First-principles data

Al3Ti (I4/mmm), interstitial Ti, D022 structure by DFT-PBEsol (remark: not checked against measurements; its lowest form is Ti on Al's site plus Al interstitial) → defect formation energy (effective), E$_f$^eff, for the on-stoichiometry crystal at 300 °C 3.57 eV, E$_{bind}$ (Ti on Al's site and Al interstitial, positive if bound) 0.04 eV
an interstitial O2 molecule in amorphous InGaZnO4, at a site beside a void where it rests at charge 0 as a triplet O2 molecule, with O bonded to In at 2.62 Å, and O bonded to no metal, Fermi level at the conduction band minimum, against O2 gas by DFT-HSE06 (remark: a learned potential made the glass; not checked against measurements, and a related check on crystals missed; without dispersion; one site in one model) → formation energy in charge state 0 0.78 eV, formation energy in charge state -1 0.14 eV
orthorhombic CaPtSi (Pnma), after r2SCAN structural relaxation, unit cell with b < a < c by HSE06 + Boltzmann transport with a constant relaxation time (remark: the same calculation in r2SCAN missed its lab check on Hall coefficients for a constant mean free path; a component's sign depends on the scattering that is assumed) → ordinary Hall effect (OHE) coefficient in a weak a-axis magnetic field at 295 K (negative for electrons) 3.36 ×10⁻¹⁰ m³/C, ordinary low-field Hall coefficient R$_H$ for B ∥ b at 295 K (negative for electrons) -1.88 ×10⁻¹⁰ m³/C, ordinary weak-field Hall coefficient at 295 K with the field along the c axis (negative for electron-like carriers) 0.929 ×10⁻¹⁰ m³/C, low-field ordinary Hall constant at 295 K, averaged over field directions (positive if hole-like) 0.805 ×10⁻¹⁰ m³/C
inward diffusion of O at the Ru/Si-terminated CsCl-type RuSi(110) surface, oxygen coverage 1.4 nm⁻², from the most favorable site on the surface to the most favorable one at most 2.15 Å beneath it by r2SCAN+rVV10 + harmonic transition-state theory on rescaled rev-vdW-DF2 geometries and vibrations (remark: not checked against measurements) → log₁₀ rate constant (s⁻¹) at 200 °C -26.5, log₁₀ rate constant (s⁻¹) at 300 °C -19.7, log₁₀ rate constant (s⁻¹) at 400 °C -14.9
diffusion of the interstitial H along the Σ7 (321)[-111] symmetric tilt grain boundary in diamond-cubic Si, charge -1 by DD-PBE0 (remark: not checked against measurements; no finite-size charge correction) → energy barrier to migration along [-111] 0.92 eV, energy barrier to migration along [1-45] 0.92 eV, excess migration barrier over bulk for the easiest direction 0.50 eV
amorphous In$_2$O$_3$, O atom (neighbours In at 2.10 Å (which has 6 O), In at 2.11 Å (6 O), In at 2.13 Å (6 O)), quenched structure 1, no defects, broadening of 1 eV, energy axis shifted so the ZnO peak matches experiment by r2SCAN with a full core hole (remark: not checked against measurements; a learned potential made the glass) → O K-edge XAS peak cross-section (1st of 3 peaks) 1.01 Mb, absolute height of the 2nd of 3 peaks in the oxygen K-edge absorption spectrum 0.62 Mb, absolute height of the 3rd of 3 oxygen K-edge absorption peaks 0.67 Mb
interstitial Li in a-Si:H with 10 at.% H, charge state +1, averaged over cells by DFT-r2SCAN (remark: a learned potential made the glass; a saddle is unconfirmed) → total magnetisation at the diffusion saddle point 0 Bohr magnetons, Li nearest-neighbor distance at the top of the migration barrier 2.13 Å, E$_{strain}$(TS) of the amorphous host, migration -0.05 eV
hexagonal ruthenium (Ru) (P6$_3$/mmc), chlorine interstitial migration, highest-D direction, near-isotropic, exposed to HCl and H$_2$ each at 1 bar, Henrian behavior and no compound precipitation assumed by r2SCAN+rVV10 + harmonic transition-state theory on rescaled r2SCAN geometries and vibrations (remark: not checked against measurements; the small cell strains the interstitial, raising its energy; the small cell strains the saddle, raising its energy) → log₁₀ of the permeability Φ (atoms m⁻¹ s⁻¹) at 100 °C -99.6, log₁₀ of the permeability Φ (atoms m⁻¹ s⁻¹) at 400 °C -47.6, log₁₀ of the permeability Φ (atoms m⁻¹ s⁻¹) at 800 °C -23.4
gaseous [TiI4]2 by PBE0-D3(BJ) → r(Ti-I) between the central atom and the ligand 2.526 Å, IAO atomic charge at the Ti centre 0.84 e, central-atom Ti charge from Bader charge analysis 1.71 e, interatomic distance between the two central atoms 5.356 Å
amorphous In-Zn oxide (In:Zn = 1:2), In atom (bonded to 5 O at 2.06 to 2.19 Å), defect-free, quenched sample 2 by HSE06 on r2SCAN geometries (remark: such values missed their lab check, which had only other elements; a learned potential made the glass) → ¹¹⁵In NMR quadrupolar coupling parameter C_Q 139 MHz
Cu (100), bare, MoOCl4 adsorbed, 1.01 nm² surface unit cell by transition-state theory on rev-vdW-DF2//r2SCAN+rVV10 (remark: this method missed its lab check on desorption; a structure isn't fully relaxed) → Arrhenius activation energy of molecular desorption at 250 °C 2.70 eV, log10 of the first-order rate constant for molecular desorption in s⁻¹ at 150 °C -14.7, log10 of the first-order rate constant for molecular desorption in s⁻¹ at 250 °C -8.6, log10 of the first-order rate constant for molecular desorption in s⁻¹ at 350 °C -4.4, log10 of the first-order rate constant for molecular desorption in s⁻¹ at 450 °C -1.4
bare (111)-oriented rhodium surface, surface Rh atom (bonded to 9 Rh, and to N of the adsorbate; 0.1 Å above the adsorbate-free surface's top heavy atom; one of 2 alike) beside intact adsorbed N2H4, surface coverage 1.01 nm⁻² by RPBE ΔSCF on r2SCAN+rVV10 geometries → binding energy of the Rh 3d5/2 photoemission line (zero at the Fermi level, calibrated using one measured line) 307.13 eV, ΔBE(Rh 3d5/2) vs. the substrate peak -0.09 eV
Mo (110), bare, bis(cyclopentadienyl)dihydridomolybdenum adsorbed on a full inhibitor layer of butanethiol (bound by BuSH → C4H9S* + ½ H2; 5.9 per nm²), less one molecule per cell,, 1.54 nm² surface unit cell by r2SCAN+rVV10 → min. d(H···H) between adsorbate and inhibitor 2.09 Å, h(Mo) of the precursor above the uppermost heavy atom of the unperturbed layer 3.3 Å, q$_{Bader}$ of the adsorbed molecule 0.00 e
Si–C bond cleavage in the SiC or SiCO cluster model Si(CH$_2$SiH$_3$)(OH)$_2$-CH$_2$SiH$_3$ by HF in aqueous solution, 3 additional explicit water molecules, 1 M etchant, dissociative pathway by ωB97M-V/SMD//B3LYP-D4 (remark: this method missed its lab check) → Gibbs free energy of association of the separated reactants into the reactant complex at 25 °C 22.6 kJ mol⁻¹, Gibbs energy of the first transition state relative to the separated reactants (Si-C breaks and H transfer, 25 °C) 147.9 kJ/mol, Gibbs energy of the first intermediate relative to the separated reactants (with the bond broken and nothing in its place, 25 °C) 112.9 kJ/mol, relative Gibbs energy of TS2 (2 H transfers, 25 °C, separated reactants = 0) 132.0 kJ mol⁻¹, G(INT2) − G(separated reactants) at 25 °C (bond cleaved, no new bond in its place) 127.1 kJ mol⁻¹, relative Gibbs energy of the post-reaction complex (25 °C, separated reactants as zero) -87.2 kJ mol⁻¹
InP:Si (F-43m, N_Si = 6.1×10²⁰ cm⁻³, 3.12% of P sites), without spin-orbit coupling, r2SCAN+rVV10 cell size and shape kept as before doping, periodically spaced neutral dopants by HSE06 on r2SCAN geometries (remark: not checked against measurements) → folding-corrected band slope dE/dk at the Fermi surface relative to the undoped band's 1, unfolded-band spectral weight at k$_F$ 77 %, proportion of the band's wavefunction weight on Si sites at E = E$_F$ 7.6 %, Fermi-surface band character from the original atom on the dopant site, before substitution 2.3 %
polar orthorhombic (Pca21) ZrO$_2$ with Ca on 3.12% of the cation sites and Nb on 6.25% of the cation sites, cell and ions relaxed to zero stress, single Zr$_{29}$Nb$_2$CaO$_{64}$ SQS cell by DFT-r2SCAN (remark: not checked against measurements) → a-axis lattice parameter 5.288 Å, b lattice parameter 5.068 Å, c-axis lattice parameter 5.098 Å